[r2SCAN meta-GGA] Co2Ga2Ge [P-3m1], (01-12) slab, spin-paired calculation: surface energy = 1.58 J/m²
[r2SCAN meta-GGA] BaTm2Te4 [Pnma], (001) slab: surface energy = 0.53 J/m²
[r2SCAN meta-GGA] V4SiC2 [Cmcm], dilute W solute: heat of solution of W = 0.37 eV, heat of solution of W at saturation = 0.37 eV, change of volume by one atom of W = 2.1 Å³
[r2SCAN meta-GGA] Ti2Ni3Be [P63/mmc]: formation energy = -0.41 eV per atom